Simulation summary

amorphous HfO$_{2}$ with 6.7 OH groups/nm², reacted SiH2 (turned into H3OSi (with OH from the slab, on O)), at a coverage of 0.84/nm²; r²SCAN on r²SCAN+rVV10 geometries (remark: one small patch, and a learned potential made the glass; other products may be lower); ΔE$_{vac}$ relative to the adsorbate-free surface: 0.35 eV